Simulation summary

Within r2SCAN meta-GGA, a Zn atom (neighbours O at 1.91, 2.00 and 2.14 Å; H at 1.81 Å; nearest metal Ga at 2.83 Å; 1.81 Å from the defect) at an O vacancy holding one H (charge +1; as H on metal; the missing O was bonded to 1 In, 1 Ga and 1 Zn; nearest metals Zn at 1.9 Å, In at 2.2 Å, Zn at 2.7 Å, Ga at 2.9 Å and In at 3.2 Å) in amorphous InGaZnO4 of low density (5.24 g/cm³) (remark: such values missed their lab check; a learned potential made the glass) is found to have a ⁶⁷Zn quadrupolar coupling constant C_Q of -21.9 MHz and an electric-field-gradient (EFG) asymmetry η of 0.74.